According to r²SCAN+rVV10, the reaction O-H* + AlBr3 → O-AlBr2* + HBr (first ligand exchange) on low-cristobalite SiO2(101) carrying 4.9 single (Q³) SiOH groups per 100 Å² (cell area 1.63 nm²) (remark: this method missed its lab check on barriers; a lower path may exist) has an activation energy from the adsorbed state of 0.63 eV, a TS energy relative to isolated reactants of -1.07 eV and a reverse activation barrier Ea,r with respect to the adsorbed products of 0.58 eV.